r2SCAN run on InGaZnO4 quenched into the amorphous state at 3 K ps⁻¹, Zn atom (bonded to 4 O; 3.38 Å from the defect) at interstitial H (charge -1; as H on metal; nearest metals Zn at 1.6 Å, Zn at 1.8 Å, Ga at 3.0 Å, Zn at 3.4 Å and Zn at 3.4 Å) (remark: not checked against measurements; a learned potential made the glass; usually not the lowest form at this charge; includes a lasting rearrangement of the glass; without the cell's charged background, about 0.2 eV higher per unit of positive charge; with the core hole its sign may differ) finished: initial-state Zn 1s binding-energy shift (relative to its element's mean in the defect-free film) = 0.34 eV, initial-state Zn 1s binding-energy shift (relative to the same atom without the defect) = 0.08 eV